Computed values

With r2SCAN, we obtain for NaLiBaSn [F-43m] an imaginary dielectric function ε2 (interband only) at 3 eV of 13 and an imaginary dielectric function ε2 (interband only) at 5 eV of 3.9.
Calculations on Y5ScAu6 [Immm] with r2SCAN yield an imaginary dielectric function ε2 (interband only) at 3 eV of 6.5 and an imaginary dielectric function ε2 (interband only) at 5 eV of 6.4.
Calculations on ZnGa2 [I4/mmm] with r2SCAN yield an imaginary dielectric function ε2 (interband only) at 0.5 eV of 71, an imaginary dielectric function ε2 (interband only) at 0.75 eV of 48, an imaginary dielectric function ε2 (interband only) at 1 eV of 70, an imaginary dielectric function ε2 (interband only) at 1.25 eV of 66, an imaginary dielectric function ε2 (interband only) at 1.5 eV of 38 and an imaginary dielectric function ε2 (interband only) at 2 eV of 16.
Calculations on In3Se4 [C2/m] with r2SCAN+rVV10 yield an imaginary dielectric function ε2 (interband only) at 0.5 eV of 8.6, an imaginary dielectric function ε2 (interband only) at 0.75 eV of 4.7, an imaginary dielectric function ε2 (interband only) at 1 eV of 2.6, an imaginary dielectric function ε2 (interband only) at 1.25 eV of 2.6, an imaginary dielectric function ε2 (interband only) at 1.5 eV of 4.3 and an imaginary dielectric function ε2 (interband only) at 2 eV of 4.8.
With r2SCAN, we obtain for TaVPt6 [P4/mmm] an imaginary dielectric function ε2 (interband only) at 0.5 eV of 31, an imaginary dielectric function ε2 (interband only) at 0.75 eV of 33, an imaginary dielectric function ε2 (interband only) at 1 eV of 37, an imaginary dielectric function ε2 (interband only) at 1.25 eV of 40, an imaginary dielectric function ε2 (interband only) at 1.5 eV of 33 and an imaginary dielectric function ε2 (interband only) at 2 eV of 35.
With r2SCAN, we obtain for PuRh2Au [P4/mmm] an imaginary dielectric function ε2 (interband only) at 3 eV of 24 and an imaginary dielectric function ε2 (interband only) at 5 eV of 12.
With r2SCAN, we obtain for YAgIn [P-62m] an imaginary dielectric function ε2 (interband only) at 3 eV of 17 and an imaginary dielectric function ε2 (interband only) at 5 eV of 4.8.
With r2SCAN, we obtain for YPd5Ge [P4/mmm] an imaginary dielectric function ε2 (interband only) at 3 eV of 13 and an imaginary dielectric function ε2 (interband only) at 5 eV of 8.4.
With r2SCAN, we obtain for Sc3AuZn2 [P-3m1] an imaginary dielectric function ε2 (interband only) at 3 eV of 10 and an imaginary dielectric function ε2 (interband only) at 5 eV of 6.9.
With r2SCAN, we obtain for CaMg4Zn2 [R-3m] an imaginary dielectric function ε2 (interband only) at 3 eV of 8.0 and an imaginary dielectric function ε2 (interband only) at 5 eV of 2.2.
With r2SCAN, we obtain for CaPt2Si2 [P4/nmm] an imaginary dielectric function ε2 (interband only) at 0.5 eV of 47, an imaginary dielectric function ε2 (interband only) at 0.75 eV of 61, an imaginary dielectric function ε2 (interband only) at 1 eV of 42, an imaginary dielectric function ε2 (interband only) at 1.25 eV of 33, an imaginary dielectric function ε2 (interband only) at 1.5 eV of 21 and an imaginary dielectric function ε2 (interband only) at 2 eV of 11.
With r2SCAN, we obtain for SrLa2Zn6 [P6/mmm] an imaginary dielectric function ε2 (interband only) at 0.5 eV of 92, an imaginary dielectric function ε2 (interband only) at 0.75 eV of 43, an imaginary dielectric function ε2 (interband only) at 1 eV of 35, an imaginary dielectric function ε2 (interband only) at 1.25 eV of 31, an imaginary dielectric function ε2 (interband only) at 1.5 eV of 21 and an imaginary dielectric function ε2 (interband only) at 2 eV of 11.
With r2SCAN, we obtain for Ca2Rh4IrB4 [Fmmm] an imaginary dielectric function ε2 (interband only) at 3 eV of 12 and an imaginary dielectric function ε2 (interband only) at 5 eV of 7.1.
Calculations on Sc4Ru2PtSn [R-3m] with r2SCAN yield an imaginary dielectric function ε2 (interband only) at 3 eV of 13 and an imaginary dielectric function ε2 (interband only) at 5 eV of 11.
With r2SCAN, we obtain for Zr4AuGa3 [Pmm2] an imaginary dielectric function ε2 (interband only) at 0.5 eV of 57, an imaginary dielectric function ε2 (interband only) at 0.75 eV of 43, an imaginary dielectric function ε2 (interband only) at 1 eV of 32, an imaginary dielectric function ε2 (interband only) at 1.25 eV of 20, an imaginary dielectric function ε2 (interband only) at 1.5 eV of 18 and an imaginary dielectric function ε2 (interband only) at 2 eV of 13.
With r2SCAN, we obtain for ZrIr3B2 [P6/mmm] an imaginary dielectric function ε2 (interband only) at 0.5 eV of 53, an imaginary dielectric function ε2 (interband only) at 0.75 eV of 29, an imaginary dielectric function ε2 (interband only) at 1 eV of 19, an imaginary dielectric function ε2 (interband only) at 1.25 eV of 24, an imaginary dielectric function ε2 (interband only) at 1.5 eV of 17 and an imaginary dielectric function ε2 (interband only) at 2 eV of 19.
With r2SCAN, we obtain for TaGa2Al [I-4m2] an imaginary dielectric function ε2 (interband only) at 3 eV of 30 and an imaginary dielectric function ε2 (interband only) at 5 eV of 18.
Calculations on La4MgGa2 [R-3m] with r2SCAN yield an imaginary dielectric function ε2 (interband only) at 3 eV of 12 and an imaginary dielectric function ε2 (interband only) at 5 eV of 5.5.
Calculations on Ca5Mg2In [Pbam] with r2SCAN yield an imaginary dielectric function ε2 (interband only) at 3 eV of 3.9 and an imaginary dielectric function ε2 (interband only) at 5 eV of 3.1.
With r2SCAN, we obtain for Mo5NiIr4 [P4/mmm] an imaginary dielectric function ε2 (interband only) at 0.5 eV of 66, an imaginary dielectric function ε2 (interband only) at 0.75 eV of 54, an imaginary dielectric function ε2 (interband only) at 1 eV of 49, an imaginary dielectric function ε2 (interband only) at 1.25 eV of 44, an imaginary dielectric function ε2 (interband only) at 1.5 eV of 45 and an imaginary dielectric function ε2 (interband only) at 2 eV of 35.
Calculations on LaNi6Zn6 [Immm] with r2SCAN yield an imaginary dielectric function ε2 (interband only) at 0.5 eV of 97, an imaginary dielectric function ε2 (interband only) at 0.75 eV of 60, an imaginary dielectric function ε2 (interband only) at 1 eV of 49, an imaginary dielectric function ε2 (interband only) at 1.25 eV of 36, an imaginary dielectric function ε2 (interband only) at 1.5 eV of 29 and an imaginary dielectric function ε2 (interband only) at 2 eV of 18.
With r2SCAN, we obtain for ScNb3Ru4 [Pmmm] an imaginary dielectric function ε2 (interband only) at 3 eV of 28 and an imaginary dielectric function ε2 (interband only) at 5 eV of 16.
Calculations on CaIr3Ge2 [P6/mmm] with r2SCAN yield an imaginary dielectric function ε2 (interband only) at 3 eV of 7.8 and an imaginary dielectric function ε2 (interband only) at 5 eV of 6.4.
With r2SCAN, we obtain for AuZnAl [Fddd] an imaginary dielectric function ε2 (interband only) at 3 eV of 6.2 and an imaginary dielectric function ε2 (interband only) at 5 eV of 4.2.
Calculations on Y8GeBi3Te4 [R-3m] with r2SCAN+rVV10 yield an imaginary dielectric function ε2 (interband only) at 0.5 eV of 1.9, an imaginary dielectric function ε2 (interband only) at 0.75 eV of 1.6, an imaginary dielectric function ε2 (interband only) at 1 eV of 1.3, an imaginary dielectric function ε2 (interband only) at 1.25 eV of 2.0, an imaginary dielectric function ε2 (interband only) at 1.5 eV of 4.8 and an imaginary dielectric function ε2 (interband only) at 2 eV of 8.4.
With r2SCAN, we obtain for Nb14WGa [P4/mmm] an imaginary dielectric function ε2 (interband only) at 0.5 eV of 107, an imaginary dielectric function ε2 (interband only) at 0.75 eV of 75, an imaginary dielectric function ε2 (interband only) at 1 eV of 53, an imaginary dielectric function ε2 (interband only) at 1.25 eV of 39, an imaginary dielectric function ε2 (interband only) at 1.5 eV of 33 and an imaginary dielectric function ε2 (interband only) at 2 eV of 22.
With r2SCAN, we obtain for V12IrGe3 [Pmmm] an imaginary dielectric function ε2 (interband only) at 0.5 eV of 118, an imaginary dielectric function ε2 (interband only) at 0.75 eV of 63, an imaginary dielectric function ε2 (interband only) at 1 eV of 54, an imaginary dielectric function ε2 (interband only) at 1.25 eV of 50, an imaginary dielectric function ε2 (interband only) at 1.5 eV of 46 and an imaginary dielectric function ε2 (interband only) at 2 eV of 31.
Calculations on TaCoRh [P63/mmc] with r2SCAN yield an imaginary dielectric function ε2 (interband only) at 0.5 eV of 48, an imaginary dielectric function ε2 (interband only) at 0.75 eV of 42, an imaginary dielectric function ε2 (interband only) at 1 eV of 41, an imaginary dielectric function ε2 (interband only) at 1.25 eV of 37, an imaginary dielectric function ε2 (interband only) at 1.5 eV of 29 and an imaginary dielectric function ε2 (interband only) at 2 eV of 29.
Calculations on LaRh2As2 [C2/m] with r2SCAN yield an imaginary dielectric function ε2 (interband only) at 3 eV of 11 and an imaginary dielectric function ε2 (interband only) at 5 eV of 9.0.
With r2SCAN, we obtain for Ni5CuGa6 [Cmmm] an imaginary dielectric function ε2 (interband only) at 3 eV of 8.6 and an imaginary dielectric function ε2 (interband only) at 5 eV of 12.
With r2SCAN, we obtain for AuZnGa2 [P21/m] an imaginary dielectric function ε2 (interband only) at 0.5 eV of 53, an imaginary dielectric function ε2 (interband only) at 0.75 eV of 50, an imaginary dielectric function ε2 (interband only) at 1 eV of 55, an imaginary dielectric function ε2 (interband only) at 1.25 eV of 45, an imaginary dielectric function ε2 (interband only) at 1.5 eV of 43 and an imaginary dielectric function ε2 (interband only) at 2 eV of 37.
With r2SCAN, we obtain for Hf2CuC [Cmcm] an imaginary dielectric function ε2 (interband only) at 0.5 eV of 31, an imaginary dielectric function ε2 (interband only) at 0.75 eV of 32, an imaginary dielectric function ε2 (interband only) at 1 eV of 29, an imaginary dielectric function ε2 (interband only) at 1.25 eV of 24, an imaginary dielectric function ε2 (interband only) at 1.5 eV of 22 and an imaginary dielectric function ε2 (interband only) at 2 eV of 15.